- V3O2F5 (Immm): r²SCAN+U calculated E_g 0.96 eV
- Rh2ZnIn (Fm-3m): r2SCAN meta-GGA (remark: metallic, and in good metals electrons carry most of the heat) Pugh's ratio B/G 2.40, longitudinal elastic wave velocity (v_l) 5.14 km/s, transverse elastic wave velocity v_t 2.66 km/s, Debye-averaged speed of sound 2.98 km/s, characteristic Debye temperature Θ 360 K, κ_L,min 0.96 W/(m·K)
- BaLu2O4 (Pnma): r2SCAN meta-GGA m_h* (∥ b) 2.4 m_0, hole eff. mass (c direction) 2.9 m_0, effective mass of holes in the a direction 3.2 m_0
- ZrPdPtIn (F-43m): r2SCAN meta-GGA Re ε_r at 633 nm wavelength 4.5, imaginary part of the dielectric function at 633 nm 10
- MnPtGe (Pnma): r2SCAN meta-GGA average volume per atom 16.2 Å³ per atom
- YPt2GaSi (P4/nmm): r2SCAN meta-GGA (remark: metallic, and in good metals electrons carry most of the heat) Pugh's ratio B/G 4.28, longitudinal elastic wave velocity (v_l) 4.32 km/s, transverse elastic wave velocity v_t 1.82 km/s, Debye-averaged speed of sound 2.06 km/s, characteristic Debye temperature Θ 236 K, κ_L,min 0.65 W/(m·K)
- Zn5SeS4 (P3m1): r2SCAN meta-GGA average Zn Bader charge 0.94 e, average Se Bader charge -0.84 e, average S Bader charge -0.97 e
- Ca2Pd4As3P (P-4m2): r2SCAN meta-GGA N(E_F) 0.42 per eV per atom